{"compound": "non-crystalline InGaZnO₄ formed by cooling at 3 kelvin per picosecond", "system": "Zn atom (bonded to 4 O; 3.60 Å from the defect) at an O vacancy holding one H (charge -1; as H on metal; the missing O was bonded to 3 Ga; nearest metals Ga at 1.7 Å, Ga at 2.0 Å, Ga at 2.2 Å, Ga at 3.0 Å and Zn at 3.3 Å)", "method": "r²SCAN", "remark": "not checked against measurements; a learned potential made the glass; metals trap two of the electrons, and in HSE06 such forms are almost never as stable as charge +1; without the cell's charged background, about 0.2 eV higher per unit of positive charge; with the core hole its sign may differ", "initial-state Zn 1s binding energy relative to the average for zinc in the defect-free film [eV]": 0.03, "initial-state Zn 1s core-level binding energy shift relative to the same atom in the defect-free structure [eV]": -0.31}
{"compound": "gallium zinc oxide (amorphous, 1 Ga per 1 Zn)", "system": "Zn atom (bonded to 4 O; to 5 O without the defect; 2.75 Å from the defect) at an O vacancy (charge +2; the missing O was bonded to 1 Ga and 3 Zn; nearest metals Ga at 2.1 Å, Zn at 2.7 Å, Zn at 2.8 Å, Zn at 2.9 Å and Ga at 3.2 Å)", "method": "r²SCAN", "remark": "not checked against measurements; a learned potential made the glass; includes a lasting rearrangement of the glass; without the cell's charged background, about 0.2 eV higher per unit of positive charge; with the core hole its sign may differ", "initial-state Zn 1s binding energy relative to the average for zinc in the defect-free film [eV]": -0.13, "initial-state Zn 1s core-level binding energy shift relative to the same atom in the defect-free structure [eV]": -0.16}
{"compound": "amorphous indium gallium zinc oxide with an atomic ratio of In:Ga:Zn = 2:1:3", "system": "Zn atom (bonded to 4 O; 3.57 Å from the defect) at an O vacancy holding one H (charge +1; as H on metal; the missing O was bonded to 1 In, 1 Ga and 2 Zn; nearest metals Zn at 1.8 Å, Zn at 1.9 Å, In at 2.2 Å, Ga at 2.3 Å and Zn at 3.4 Å)", "method": "r²SCAN", "remark": "not checked against measurements; a learned potential made the glass; without the cell's charged background, about 0.2 eV higher per unit of positive charge; with the core hole its sign may differ", "initial-state Zn 1s binding energy relative to the average for zinc in the defect-free film [eV]": -0.15, "initial-state Zn 1s core-level binding energy shift relative to the same atom in the defect-free structure [eV]": 0.11}
{"compound": "gallium zinc oxide (amorphous, 1 Ga per 2 Zn)", "system": "Zn atom (bonded to 3 O; 3.89 Å from the defect) at interstitial H (charge +1; as a hydroxyl; nearest metals Zn at 2.3 Å, Zn at 2.4 Å, Ga at 2.6 Å, Zn at 2.7 Å and Zn at 3.1 Å)", "method": "r²SCAN", "remark": "not checked against measurements; a learned potential made the glass; includes a lasting rearrangement of the glass; without the cell's charged background, about 0.2 eV higher per unit of positive charge; with the core hole its sign may differ", "initial-state Zn 1s binding energy relative to the average for zinc in the defect-free film [eV]": 0.51, "initial-state Zn 1s core-level binding energy shift relative to the same atom in the defect-free structure [eV]": 0.00}
{"compound": "amorphous indium gallium zinc oxide with an atomic ratio of In:Ga:Zn = 2:1:1", "system": "Zn atom (bonded to 4 O; 3.29 Å from the defect) at an O vacancy with one H 2.3 Å away (charge -1; as H on metal; the missing O was bonded to 1 In and 2 Ga; the metals nearest to the vacant site are Ga at 1.7 Å, In at 1.7 Å, Ga at 2.2 Å, Zn at 3.2 Å and In at 3.2 Å)", "method": "r²SCAN", "remark": "not checked against measurements; a learned potential made the glass; it may ionize in a larger cell; metals trap two of the electrons, and in HSE06 such forms are almost never as stable as charge +1; without the cell's charged background, about 0.2 eV higher per unit of positive charge; with the core hole its sign may differ", "initial-state Zn 1s binding energy relative to the average for zinc in the defect-free film [eV]": -0.05, "initial-state Zn 1s core-level binding energy shift relative to the same atom in the defect-free structure [eV]": 0.12}
{"compound": "amorphous Ga-Zn oxide (Ga:Zn = 5:1)", "system": "Zn atom (bonded to 4 O; 2.91 Å from the defect) at interstitial H (charge -1; as a hydroxyl; nearest metals Zn at 2.5 Å, Ga at 2.5 Å, Ga at 2.6 Å, Ga at 2.6 Å and Ga at 2.8 Å)", "method": "r²SCAN", "remark": "not checked against measurements; a learned potential made the glass; metals trap two of the electrons; without the cell's charged background, about 0.2 eV higher per unit of positive charge; with the core hole its sign may differ", "initial-state Zn 1s binding energy relative to the average for zinc in the defect-free film [eV]": 0.57, "initial-state Zn 1s core-level binding energy shift relative to the same atom in the defect-free structure [eV]": 0.70}
{"compound": "amorphous In-Ga-Zn oxide (In:Ga:Zn = 5:1:6)", "system": "Zn atom (bonded to 4 O; 3.32 Å from the defect) (the lower in shift of 2 such) at an O vacancy holding one H (charge -1; as H on metal; the missing O was bonded to 2 In and 1 Ga; nearest metals Ga at 1.6 Å, In at 1.7 Å, In at 2.4 Å, Zn at 3.3 Å and Zn at 3.7 Å)", "method": "r²SCAN", "remark": "not checked against measurements; a learned potential made the glass; it may ionize in a larger cell; metals trap two of the electrons, and in HSE06 such forms are almost never as stable as charge +1; without the cell's charged background, about 0.2 eV higher per unit of positive charge; with the core hole its sign may differ", "initial-state Zn 1s binding energy relative to the average for zinc in the defect-free film [eV]": -0.07, "initial-state Zn 1s core-level binding energy shift relative to the same atom in the defect-free structure [eV]": -0.12}
{"compound": "amorphous indium gallium zinc oxide with an atomic ratio of In:Ga:Zn = 1:1:2", "system": "Zn atom (bonded to 4 O; 2.52 Å from the defect) at an O vacancy holding two H (charge +2; as one H on metal and a hydroxyl; the missing O was bonded to 1 In, 1 Ga and 2 Zn; nearest metals Zn at 2.0 Å, Zn at 2.0 Å, In at 2.2 Å, Ga at 2.4 Å and Zn at 3.4 Å)", "method": "r²SCAN", "remark": "not checked against measurements; a learned potential made the glass; without the cell's charged background, about 0.2 eV higher per unit of positive charge; with the core hole its sign may differ", "initial-state Zn 1s binding energy relative to the average for zinc in the defect-free film [eV]": -0.14, "initial-state Zn 1s core-level binding energy shift relative to the same atom in the defect-free structure [eV]": 0.44}
{"compound": "amorphous In-Ga-Zn oxide (In:Ga:Zn = 2:1:2)", "system": "Zn atom (bonded to 4 O; 3.80 Å from the defect) at interstitial H (charge -1; as H on metal; nearest metals Zn at 1.6 Å, In at 1.9 Å, Ga at 3.4 Å, Zn at 3.5 Å and Zn at 3.5 Å)", "method": "r²SCAN", "remark": "not checked against measurements; a learned potential made the glass; usually not the lowest form at this charge; without the cell's charged background, about 0.2 eV higher per unit of positive charge; with the core hole its sign may differ", "initial-state Zn 1s binding energy relative to the average for zinc in the defect-free film [eV]": 0.16, "initial-state Zn 1s core-level binding energy shift relative to the same atom in the defect-free structure [eV]": -0.01}
{"compound": "gallium zinc oxide (amorphous, 1 Ga per 5 Zn)", "system": "Zn atom (bonded to 4 O; 3.92 Å from the defect) at an O vacancy holding two H (charge 0; as two H on metals; the missing O was bonded to 1 Ga and 3 Zn; nearest metals Zn at 1.6 Å, Ga at 2.0 Å, Zn at 2.2 Å, Zn at 2.3 Å and Ga at 3.3 Å)", "method": "r²SCAN", "remark": "not checked against measurements; a learned potential made the glass; with the core hole its sign may differ", "initial-state Zn 1s binding energy relative to the average for zinc in the defect-free film [eV]": -0.19, "initial-state Zn 1s core-level binding energy shift relative to the same atom in the defect-free structure [eV]": -0.10}
{"compound": "indium zinc oxide (amorphous, 1 In per 5 Zn)", "system": "Zn atom (bonded to 3 O; 3.90 Å from the defect) at interstitial H (charge +1; as a hydroxyl; nearest metals Zn at 2.2 Å, Zn at 2.4 Å, Zn at 2.4 Å, Zn at 2.7 Å and In at 2.7 Å)", "method": "r²SCAN", "remark": "not checked against measurements; a learned potential made the glass; includes a lasting rearrangement of the glass; without the cell's charged background, about 0.2 eV higher per unit of positive charge; with the core hole its sign may differ", "initial-state Zn 1s binding energy relative to the average for zinc in the defect-free film [eV]": 0.67, "initial-state Zn 1s core-level binding energy shift relative to the same atom in the defect-free structure [eV]": 0.22}